Computed values

* amorphous In-Ga-Zn oxide (In:Ga:Zn = 2:1:3), O atom (bonded to 1 In, 1 Ga and 1 Zn; 3.80 Å from the defect) at an O vacancy with one H 2.6 Å away (charge -1; as H on metal; the missing O was bonded to 3 In and 1 Zn; the metals nearest to the vacant site are In at 1.8 Å, Zn at 2.3 Å, In at 2.3 Å, In at 2.6 Å and Zn at 2.8 Å): LAK on r2SCAN geometries (remark: such values missed their lab check; a learned potential made the glass; it may ionize in a larger cell; metals trap two of the electrons, and in HSE06 such forms are almost never as stable as charge +1) ¹⁷O quadrupole coupling constant (C_Q) -5.31 MHz
* amorphous In-Ga-O with In:Ga = 1:2, O atom (bonded to 3 Ga; to 1 In and 2 Ga without the defect; 2.36 Å from the defect) at an O vacancy (charge +2; the missing O was bonded to 1 In and 2 Ga; nearest metals Ga at 2.1 Å, Ga at 2.4 Å, Ga at 2.8 Å, In at 3.2 Å and Ga at 3.4 Å): LAK on r2SCAN geometries (remark: such values missed their lab check; a learned potential made the glass; includes a lasting rearrangement of the glass) ¹⁷O quadrupole coupling constant (C_Q) 6.10 MHz
* a-InGaZnO (In:Ga:Zn = 1:1:2), O atom (bonded to 1 In, 1 Ga and 1 Zn; 3.35 Å from the defect) at an O vacancy with one H 2.1 Å away (charge -1; as H on metal; the missing O was bonded to 1 Ga and 3 Zn; the metals nearest to the vacant site are Ga at 1.5 Å, Zn at 1.7 Å, Zn at 1.8 Å, Zn at 2.0 Å and Zn at 3.3 Å): HSE06 on r2SCAN geometries (remark: such values missed their lab check; a learned potential made the glass; it may ionize in a larger cell; metals trap two of the electrons, and in HSE06 such forms are almost never as stable as charge +1) ¹⁷O quadrupole coupling constant (C_Q) 5.78 MHz
* amorphous In-Ga-Zn oxide (In:Ga:Zn = 3:2:1), O atom (bonded to 1 In and 2 Ga; to 2 In and 2 Ga without the defect; 1.54 Å from the defect) at an O vacancy (charge +2; the missing O was bonded to 1 In and 2 Ga; nearest metals Ga at 1.9 Å, Ga at 2.1 Å, In at 2.1 Å, In at 3.3 Å and Ga at 3.5 Å): LAK on r2SCAN geometries (remark: such values missed their lab check; a learned potential made the glass; includes a lasting rearrangement of the glass) ¹⁷O quadrupole coupling constant (C_Q) 4.58 MHz
* amorphous In-Ga-Zn oxide (In:Ga:Zn = 2:1:1), O atom (bonded to 1 In, 1 Ga and 1 Zn at 1.91 to 2.16 Å), defect-free, quenched sample 8: r2SCAN with semicore states (remark: such values missed their lab check; a learned potential made the glass) ¹⁷O quadrupole coupling constant (C_Q) 5.00 MHz
* amorphous Ga-Zn-O with Ga:Zn = 1:5, O atom (bonded to 1 Ga and 3 Zn; 3.21 Å from the defect) at an O vacancy (charge +2; the missing O was bonded to 1 Ga and 2 Zn; nearest metals Zn at 2.0 Å, Zn at 2.7 Å, Ga at 2.7 Å, Zn at 2.8 Å and Zn at 3.0 Å): LAK on r2SCAN geometries (remark: such values missed their lab check; a learned potential made the glass; includes a lasting rearrangement of the glass) ¹⁷O quadrupole coupling constant (C_Q) 3.68 MHz
* amorphous In-Ga oxide (In:Ga = 1:5), O atom (bonded to 3 Ga at 1.88 to 1.90 Å) (the lower in coupling of 2 such), defect-free, quenched sample 7: r2SCAN with semicore states (remark: such values missed their lab check; a learned potential made the glass) ¹⁷O quadrupole coupling constant (C_Q) 5.08 MHz
* amorphous In-Zn oxide (In:Zn = 1:2), O atom (bonded to 1 In and 3 Zn; 3.50 Å from the defect) at an O vacancy holding two H (charge +2; as one H on metal and a hydroxyl; the missing O was bonded to 1 In and 3 Zn; nearest metals Zn at 1.9 Å, Zn at 2.0 Å, In at 2.2 Å, Zn at 2.2 Å and Zn at 2.8 Å): LAK on r2SCAN geometries (remark: such values missed their lab check; a learned potential made the glass) ¹⁷O quadrupole coupling constant (C_Q) 1.59 MHz
* amorphous In-Ga oxide (In:Ga = 3:1), O atom (bonded to 1 In and 2 Ga at 1.83 to 2.49 Å), defect-free, quenched sample 7: LAK on r2SCAN geometries (remark: such values missed their lab check; a learned potential made the glass) ¹⁷O quadrupole coupling constant (C_Q) 5.23 MHz
* amorphous In-Ga-Zn oxide (In:Ga:Zn = 1:2:1), O atom (bonded to 1 In, 1 Ga and 1 Zn; 3.30 Å from the defect) at interstitial H (charge -1; as a hydroxyl; nearest metals Ga at 2.3 Å, Ga at 2.4 Å, In at 2.5 Å, Ga at 2.6 Å and In at 2.9 Å): LAK on r2SCAN geometries (remark: such values missed their lab check; a learned potential made the glass; metals trap two of the electrons, and in HSE06 such forms are almost never as stable as charge +1; includes a lasting rearrangement of the glass) ¹⁷O quadrupole coupling constant (C_Q) 5.26 MHz
* a-InGaZnO (In:Ga:Zn = 4:1:1), O atom (bonded to 4 In; 3.63 Å from the defect) at interstitial H (charge +1; as a hydroxyl; nearest metals In at 2.7 Å, Zn at 2.7 Å, Zn at 2.8 Å, In at 2.8 Å and In at 2.9 Å): DFT (r2SCAN) (remark: such values missed their lab check; a learned potential made the glass) ¹⁷O quadrupole coupling constant (C_Q) 1.56 MHz, quadrupolar asymmetry parameter η_Q 0.89
* a-InGaZnO (In:Ga:Zn = 10:1:1), O atom (bonded to 3 In and 1 Zn at 1.99 to 2.18 Å), pristine, quenched model 7: LAK on r2SCAN geometries (remark: such values missed their lab check; a learned potential made the glass) ¹⁷O quadrupole coupling constant (C_Q) 1.49 MHz
* amorphous In-Zn-O with In:Zn = 2:1, O atom (bonded to 2 In and 1 Zn; 3.24 Å from the defect) at an O vacancy (charge 0; the missing O was bonded to 4 In; nearest metals In at 1.7 Å, In at 2.4 Å, In at 2.5 Å, In at 2.8 Å and Zn at 3.7 Å): DFT (r2SCAN) (remark: such values missed their lab check; a learned potential made the glass; includes a lasting rearrangement of the glass) ¹⁷O quadrupole coupling constant (C_Q) 4.63 MHz, quadrupolar asymmetry parameter η_Q 0.55
* amorphous Ga-Zn-O with Ga:Zn = 1:1, O atom (bonded to 3 Ga; 3.25 Å from the defect) at an O vacancy holding one H (charge -1; as H on metal; the missing O was bonded to 2 Ga and 1 Zn; nearest metals Ga at 1.9 Å, Zn at 2.1 Å, Ga at 2.6 Å, Zn at 3.0 Å and Zn at 3.1 Å): LAK on r2SCAN geometries (remark: such values missed their lab check; a learned potential made the glass; metals trap two of the electrons) ¹⁷O quadrupole coupling constant (C_Q) 4.54 MHz
* amorphous In-Ga-Zn oxide (In:Ga:Zn = 1:3:2), O atom (bonded to 1 In and 2 Ga at 1.79 to 2.22 Å), defect-free, quenched sample 8: r2SCAN with semicore states (remark: such values missed their lab check; a learned potential made the glass) ¹⁷O quadrupole coupling constant (C_Q) 5.39 MHz
* amorphous In-Ga-Zn oxide (In:Ga:Zn = 1:4:1), O atom (bonded to 3 Ga; 3.68 Å from the defect) at an O vacancy holding two H (charge 0; as two H on metals; the missing O was bonded to 1 In, 1 Ga and 2 Zn; nearest metals Zn at 1.9 Å, Zn at 2.0 Å, In at 2.2 Å, Ga at 2.3 Å and Ga at 3.6 Å): DFT (r2SCAN) (remark: such values missed their lab check; a learned potential made the glass; includes a lasting rearrangement of the glass) ¹⁷O quadrupole coupling constant (C_Q) 3.49 MHz, quadrupolar asymmetry parameter η_Q 0.07